Calculated properties

With DFT-PBEsol, we obtain for monoclinic FrTl₂NbSeS₃ (Cm) a mean clamped-ion dielectric constant of 6.268 and an orientationally averaged refractive index in the long-wavelength limit of 2.504.

With DFT (r2SCAN), we obtain for NaBC (P63/mmc) (-1.5% biaxial strain in the (0001) plane) (remark: doubtful) a mean clamped-ion dielectric constant of 7.690 and an orientationally averaged refractive index in the long-wavelength limit of 2.773.